Sc-Au-Ga compound ScAuGa5 [P4/mmm] / r2SCAN / N(E_F) 0.34 per eV per atom
cobalt nickel silicide Co3NiSi8 [Pm-3m] / r2SCAN / N(E_F) 0.26 per eV per atom
W-Ru compound WRu3 [P6_3/mmc] / r2SCAN / N(E_F) 1.00 per eV per atom
Au-Cd compound Au3Cd5 [I4/mcm] / r2SCAN / N(E_F) 0.15 per eV per atom
Y8As4PS3 [R-3m] / r2SCAN / N(E_F) 0.28 per eV per atom
Ni-Pt-Au compound Ni2PtAu [P4/mmm] / r2SCAN / N(E_F) 0.96 per eV per atom
tantalum cobalt silicide TaCoSi [P2_1/m] / r2SCAN / N(E_F) 0.33 per eV per atom
Ta-V-W compound TaV4W3 [Pmmm] / r2SCAN / N(E_F) 1.03 per eV per atom
Ca-Ir-Pd-Ga compound Ca2IrPd3Ga4 [P-4m2] / r2SCAN / N(E_F) 0.39 per eV per atom
Pt-Nb-Al compound Pt2NbAl [P4/mmm] / r2SCAN / N(E_F) 0.59 per eV per atom
NbMnNi14 [P4/mmm] / r2SCAN / N(E_F) 1.11 per eV per atom
W5RuIr4 [P4/mmm] / r2SCAN / N(E_F) 0.51 per eV per atom
RhLa4Se2S [P2/m] / r2SCAN+rVV10 / N(E_F) 0.69 per eV per atom
Tm5Ir3 [P4/ncc] / r2SCAN / N(E_F) 0.56 per eV per atom
yttrium palladium oxide Y6Pd2O [P2_1/c] / r2SCAN / N(E_F) 0.84 per eV per atom
titanium iron germanide TiFeGe2 [P4/nmm] / r2SCAN / N(E_F) 0.44 per eV per atom
scandium tantalum iridium boride Sc2TaIr5B2 [P4/mbm] / r2SCAN / N(E_F) 0.28 per eV per atom
Rh8SbTe2 [Immm] / r2SCAN / N(E_F) 0.86 per eV per atom
Fe-Rh-Ir compound Fe3RhIr2 [Cmmm] / r2SCAN / N(E_F) 0.27 per eV per atom
magnesium gallium germanide Mg2Ga4Ge [I4/mmm] / r2SCAN / N(E_F) 0.22 per eV per atom
copper magnesium oxide CuMg7O8 [P4/mmm] / r2SCAN / N(E_F) 0.067 per eV per atom
hafnium manganese gallium carbide Hf2Mn4Ga3C3 [C2/c] / r2SCAN / N(E_F) 0.37 per eV per atom
palladium rhodium oxide Pd2RhO6 [P4_2/mnm] / r2SCAN / N(E_F) 0.38 per eV per atom
titanium germanide Ti2Ge [Pnma] / r2SCAN / N(E_F) 0.49 per eV per atom
Mg2Pt3Zn [P-3m1] / r2SCAN / N(E_F) 0.50 per eV per atom
Ir-Bi compound IrBi4 [R-3m] / r2SCAN+rVV10 / N(E_F) 0.23 per eV per atom
Zr3Ta2Ge3 [P63/mcm] / r2SCAN / N(E_F) 0.54 per eV per atom
La3AuZn3 [Imm2] / r2SCAN / N(E_F) 0.90 per eV per atom
titanium tantalum gold carbide Ti4Ta2Au3C3 [C2/c] / r2SCAN / N(E_F) 0.42 per eV per atom
barium silver indium germanide Ba2Ag3In4Ge [P-4m2] / r2SCAN / N(E_F) 0.54 per eV per atom
hafnium iron germanide HfFe3Ge2 [P6_3/mmc] / r2SCAN / N(E_F) 0.56 per eV per atom
Sc-Hf-Co compound Sc2HfCo9 [R-3m] / r2SCAN / N(E_F) 1.14 per eV per atom